1. rhombohedral SnSi$_{8}$C (11$\bar{2}$0) surface [R3m, No. 160], 5.6 Å slab: HISS (remark: doubtful) electron affinity (EA) 4.5 eV
2. cubic Ba$_{2}$SrSeO$_{6}$ (110) surface [Fm$\bar{3}$m, No. 225], 11.8 Å slab: mBEEF electron affinity (EA) 2.7 eV
3. In2AlSb3 [Imm2], (010) surface, 13.5 Å film: vdW-DF3-opt2 electron affinity (EA) 4.1 eV
4. orthorhombic K$_{2}$PtSb$_{2}$ (100) surface [Cmcm, No. 63], 13.8 Å slab: PBEsol electron affinity (EA) 2.5 eV
5. monoclinic SbGaSe$_{2}$Te [Pm, No. 6], 2D form, 1L: rev-vdW-DF2 (remark: doubtful) electron affinity (EA) 5.1 eV
6. orthorhombic Cd$_{2}$OS (110) surface [Cmc2$_{1}$, No. 36], 3.5 Å slab: AM05 electron affinity (EA) 3.7 eV
7. Pb2SnS3, (100) film, about 8 Å thick ({110} on the underlying cubic axes), with Hg for the outermost Pb: rVV10 electron affinity (EA) 4.9 eV
8. orthorhombic Sn$_{2}$Se$_{3}$Te [Pmn2$_{1}$, No. 31], 2D form, 1L: r2SCAN+D3(BJ)-ATM (remark: doubtful) electron affinity (EA) 5.2 eV
9. hexagonal Ca$_{3}$STe$_{2}$ (10$\bar{1}$0) surface [P6$_{3}$/mmc, No. 194], 7.3 Å slab: HSE06 (remark: doubtful: the cells may differ in a second way, such as a distortion that only some of them made, so their differences needn't come from the stated change) electron affinity (EA) 3.1 eV
10. 2H-tungsten telluride [P6$_{3}$/mmc, No. 194], 2D form, 1L: HSE06 electron affinity (EA) 3.5 eV
11. monoclinic K$_{3}$BAs$_{2}$ (110) surface [C2/c, No. 15], 12.6 Å slab: r2SCAN electron affinity (EA) 1.3 eV
12. monoclinic ScInCrF$_{6}$ (100) surface [C2, No. 5], 11.6 Å slab: PBEsol electron affinity (EA) 3.3 eV
13. rhombohedral Pb$_{3}$Sn$_{2}$Se$_{2}$Te$_{3}$ (11$\bar{2}$0) surface [R3m, No. 160], 4.4 Å slab: HSE06 electron affinity (EA) 3.3 eV
14. rhombohedral Eu$_{2}$PBr (11$\bar{2}$0) surface [R$\bar{3}$m, No. 166], 6.3 Å slab: HSE06 (remark: doubtful) electron affinity (EA) 2.5 eV
15. rhombohedral CsInBr$_{3}$ (10$\bar{1}$0) surface [R$\bar{3}$, No. 148], 7.0 Å slab: HSE06 electron affinity (EA) 3.4 eV
16. 2H-YCuO$_{2}$ (11$\bar{2}$0) surface, 5.3 Å slab: HISS electron affinity (EA) 1.4 eV